When HgZnSe2 [I-42d] is calculated with HSE06, the atomic volume is 26.1 Å³/atom.

We ran GAM on NaAg3ZrSe4 [P-43m] and found that its atomic volume is 30.8 Å³/atom.